Calculated properties

## ordered Mg0.75Cd0.25Te in P-43m, C_i, ordered alloy
r2SCAN+rVV10 with HSE06 band edges results
remark: a lower state may be missing; spin-orbit coupling matters here, and is left out; a charge may not be stable; the host's gap may be too narrow
trap level Et − Ev (+/2+): 0.27 eV
trap depth Ec − Et (+/2+): 2.49 eV
trap level Et − Ev (2-/-): 2.54 eV
trap depth Ec − Et (2-/-): 0.21 eV

## ordered In0.5Al0.5P in P-4m2, C_Al
DD-RSH-CAM results
remark: a charge may not be stable; this method missed its lab check
trap level Et − Ev (0/+): 1.42 eV
donor ionization energy (0/+): 0.96 eV
acceptor ionization energy (-/0): 1.61 eV
trap depth Ec − Et (-/0): 0.77 eV

## Al7BN8 in Cm, interstitial Ar, an ordered alloy
DD-RSH-CAM results
remark: the carriers may be the host's own; a lower state may be missing; this method missed its lab check
acceptor ionization energy (-/0): 4.31 eV
trap depth Ec − Et (-/0): 1.58 eV
trap level Et − Ev (2-/-): 4.63 eV
trap depth Ec − Et (2-/-): 1.27 eV

## HfZrO4 in Pc, F on O's site, on the O site with 1 Hf + 2 Zr neighbours at a mean 2.11 Å, net spin 1 μB at charge 0 and 0 μB at charge -1
DFT (r2SCAN) results
remark: one charge would lose its carrier to a band; this method missed its lab check
acceptor ionization energy (-/0): 4.52 eV
trap depth Ec − Et (-/0): -0.05 eV

## hexagonal La2O3 in P-3m1, Au on La's site
hybrid DFT (HSE06) results
remark: spin-orbit coupling matters here, and is left out; less sure for a partly filled d or f shell; r2SCAN misplaces the host's 4f levels; the host's gap may be too narrow
trap level Et − Ev (2-/0): 2.23 eV
trap depth Ec − Et (2-/0): 3.00 eV
trap level Et − Ev (4-/2-): 3.88 eV
trap depth Ec − Et (4-/2-): 1.35 eV

## ordered Sc0.125Al0.875N in Cm, Pd_Sc, ordered alloy
G₀W₀@r2SCAN + r2SCAN relaxation energies results
remark: less sure for a partly filled d or f shell; a charge may not be stable; an unsure finite-size correction; the carriers may be the host's own; the host's gap may be too narrow; not converged with the cell's size; not checked against measurements
trap level Et − Ev (2+/3+): 0.13 eV

## ordered Ga0.125Al0.875N in Cm, K_Ga, ordered alloy
hybrid DFT (HSE06) results
remark: the host's gap may be too narrow
trap level Et − Ev (2-/-): 2.18 eV
trap depth Ec − Et (2-/-): 3.05 eV

## Ta_W defect in freestanding single-layer 2H-WSe2 at −2% biaxial strain
dielectric-dependent range-separated hybrid r2SCAN results
remark: depends on the cell's size; a charge is only barely stable; such values missed their lab check
trap level Et − Ev (0/+): 0.08 eV
donor ionization energy (0/+): 2.59 eV
Fermi-level position of the +1/0 charge-state transition, with the vacuum level as zero: -5.62 eV

## quartz (silicon(IV) oxide) in P3221, nearest-neighbor F_i–Al_Si pair, overall spin moment 0 μB when the defect charge is 0, 1 μB when it is -1
HISS results
remark: the same atoms are lower as another defect; this method missed its lab check
acceptor ionization energy (-/0): 3.04 eV
trap depth Ec − Et (-/0): 5.93 eV

## monoclinic hafnium(IV) oxide in P21/c, nearest-neighbor O_i–H_i pair, M_tot = 1 μ_B at q = +2, M_tot = 0 μ_B at q = +1, metastable state at q = +2
HISS results
remark: the pair isn't bound at some charges; one charge is only metastable; the host itself traps this carrier about as well; this method missed its lab check
trap level Et − Ev (+/2+): 0.53 eV
trap depth Ec − Et (+/2+): 6.05 eV

## tungstia (WO3) in P21/c, Zn_W
hybrid DFT (HSE06) results
remark: the host's gap is unsure
trap level Et − Ev (0/+): 1.51 eV
donor ionization energy (0/+): 1.66 eV
acceptor ionization energy (-/0): 1.77 eV
trap depth Ec − Et (-/0): 1.39 eV

## an extra Pd atom in amorphous HfO2, mean over cells' lowest sites
DFT (r2SCAN) results
remark: not checked against measurements; a learned potential made the glass; an electronic state is unsure
acceptor ionization energy (-/0): 3.85 eV